Calculated properties

Compound; Space group; System; Functional; Remark; Transverse orbital magnetoresistance Δρ/ρ (averaged over three axes, with field times mean free path at 100 T nm) [%]; Transverse orbital magnetoresistance Δρ/ρ (averaged over three axes, with field times mean free path at 1000 T nm) [%]; Longitudinal orbital magnetoresistance Δρ/ρ (averaged over three axes, with field times mean free path at 100 T nm) [%]; Longitudinal orbital magnetoresistance Δρ/ρ (averaged over three axes, with field times mean free path at 1000 T nm) [%]
ScAg2In; Fm-3m; r2SCAN structure; PBEsol + Boltzmann transport with a constant mean free path; not checked against measurements; 1.3; 48; 0.73; 12
CaHg2; P6/mmm; r2SCAN structure; r2SCAN + Boltzmann transport with a constant mean free path; not checked against measurements; 1.7; 34; 0.65; 11
CuS2; Pa-3; r2SCAN structure; LAK + Boltzmann transport with a constant mean free path; not checked against measurements; 0.60; 18; 0.17; 2.7
Nb4NiSi; P4/mcc; r2SCAN structure; PBEsol + Boltzmann transport with a constant mean free path; not checked against measurements; 4.0; 81; 1.7; 25
L21 AlNbNi2; -; r2SCAN structure; LAK + Boltzmann transport with a constant mean free path; "not checked against measurements; the lattice has imaginary phonons at 295 K in one or more functionals"; 0.61; 35; 0.26; 4.9
IrSb; P63/mmc; r2SCAN structure; LAK + Boltzmann transport with a constant mean free path; "not checked against measurements; the lattice has imaginary phonons at 295 K in one or more functionals"; 0.61; 20; 0.13; 4.4
ThCr2Si2-type Pd2Sb2Sr; -; r2SCAN structure; r2SCAN + Boltzmann transport with a constant mean free path; not checked against measurements; 0.78; 23; 0.22; 8.1
rocksalt CTa; -; r2SCAN structure; r2SCAN with spin–orbit coupling + Boltzmann transport with a constant mean free path; not checked against measurements; 0.23; 10; 0.089; 2.9
AgLuSn; P6_3mc; r2SCAN structure; LAK + Boltzmann transport with a constant mean free path; not checked against measurements; 0.95; 65; 0.13; 5.0
Cu3Au-type Pt3Sn; -; r2SCAN structure; LAK + Boltzmann transport with a constant mean free path; "not checked against measurements; the lattice has imaginary phonons at 295 K in one or more functionals"; 0.87; 42; 0.089; 1.4
Zr3Al; Pm-3m; r2SCAN structure; r2SCAN + Boltzmann transport with a constant mean free path; not checked against measurements; 1.5; 33; 0.85; 10
IrPSr; P2_13; r2SCAN structure; HSE06 + Boltzmann transport with a constant mean free path; not checked against measurements; 0.76; 39; 0.30; 9.1
NiAs-type BiRh; P6_3/mmc; r2SCAN structure; HSE06 + Boltzmann transport with a constant mean free path; "not checked against measurements; the lattice has imaginary phonons at 295 K in one or more functionals"; 1.1; 23; 0.92; 14
h-PRuZr; -; r2SCAN structure; r2SCAN + Boltzmann transport with a constant mean free path; not checked against measurements; 2.6; 58; 1.3; 27
A15 Mo3Si; Pm-3n; r2SCAN structure; LAK + Boltzmann transport with a constant mean free path; not checked against measurements; 1.9; 36; 0.27; 2.8
BaGa2Pt2; P2_1/c; r2SCAN structure, axes b < c < a; LAK + Boltzmann transport with a constant mean free path; not checked against measurements; 2.8; 74; 1.3; 25
B2 AlIr; Pm-3m; r2SCAN structure; HSE06 + Boltzmann transport with a constant mean free path; not checked against measurements; 1.4; 45; 0.16; 2.5
epsilon1-Cu3Ge; Pmmn; r2SCAN structure, axes a < c < b; r2SCAN with spin–orbit coupling + Boltzmann transport with a constant mean free path; not checked against measurements; 2.6; 47; 1.1; 19
Hf3Si2; P4/mbm; r2SCAN structure; PBEsol + Boltzmann transport with a constant mean free path; not checked against measurements; 0.95; 32; 0.40; 8.8
LaNiSn2; Cmcm; r2SCAN structure, axes a < c < b; r2SCAN + Boltzmann transport with a constant mean free path; not checked against measurements; 2.1; 47; 0.94; 18
Li2Pd; P6/mmm; r2SCAN structure; r2SCAN with spin–orbit coupling + Boltzmann transport with a constant mean free path; "not checked against measurements; the lattice has imaginary phonons at 295 K in one or more functionals"; 0.33; 17; 0.14; 6.8
RhSiTi; Pnma; r2SCAN structure, axes b < a < c; LAK + Boltzmann transport with a constant mean free path; not checked against measurements; 1.3; 34; 0.74; 17
AsPdSr; P6_3/mmc; r2SCAN structure; r2SCAN with spin–orbit coupling + Boltzmann transport with a constant mean free path; not checked against measurements; 0.52; 26; 0.11; 2.1
pyrochlore Bi2Ir2O7; -; r2SCAN structure; HSE06 + Boltzmann transport with a constant mean free path; not checked against measurements; 1.4; 16; 0.28; 6.1
MgNi6Si6; P6/mmm; r2SCAN structure; r2SCAN + Boltzmann transport with a constant mean free path; not checked against measurements; 2.1; 50; 1.1; 20
Mo3Se4; R-3; r2SCAN structure; LAK + Boltzmann transport with a constant mean free path; not checked against measurements; 4.9; 120; 3.2; 56
Ni2Y; Fd-3m; r2SCAN structure; HSE06 + Boltzmann transport with a constant mean free path; not checked against measurements; 3.6; 74; 1.4; 17
B2 CuPd; -; r2SCAN structure; LAK + Boltzmann transport with a constant mean free path; not checked against measurements; 0.87; 19; 0.32; 4.1
LaRhSn; P-62m; r2SCAN structure; LAK + Boltzmann transport with a constant mean free path; not checked against measurements; 2.8; 59; 1.4; 28
Ag3O; P-31m; r2SCAN structure; r2SCAN + Boltzmann transport with a constant mean free path; "not checked against measurements; it has a gap, or nearly one, in some functional, so may be no metal"; 1.2; 80; 0.51; 20
AuSnY; P6_3mc; r2SCAN structure; PBEsol + Boltzmann transport with a constant mean free path; not checked against measurements; 1.4; 86; 0.25; 8.1
MoIr3; P63/mmc; r2SCAN structure; PBEsol + Boltzmann transport with a constant mean free path; not checked against measurements; 0.86; 29; 0.20; 4.6